Calculated properties

A neutral Ga-site vacancy in GaHg<sub>2</sub>AgTe<sub>4</sub> in No. 121 was studied in r2SCAN+rVV10, where its change in net magnetic moment per vacancy equals 0.00 μB.

The (001) surface of L10 NiPt in P4/mmm was studied in r2SCAN, where its specific surface energy equals 2.4 J/m2.

Within r2SCAN, CuPd<sub>2</sub>Ca in No. 139 is found to have a density of 7.89 g/cm3, an atomization energy per atom of 3.91 eV atom⁻¹ and a density of states at the Fermi level of 0.288 per eV per atom.

Within r2SCAN+rVV10, W<sub>7</sub>NbSe<sub>16</sub> in No. 187 is found to have a shear modulus of 37 GPa and a Young's modulus of 90 GPa.